Crystal & Space group & Functional & Remark & ΔE_mix vs. P3m1 GaAlTeS and P3m1 GaAlSeS [meV/atom] \\
\hline
Ga2Al2TeSeS2 & Pm, #6 & PBEsol+D3(BJ) & doubtful: it includes the strain energy of another functional's geometry & 3.021 \\
Ga4Al4TeSe3S4 & P3m1, #156 & MS-PBEl & doubtful: it includes the strain energy of another functional's geometry & 0.835 \\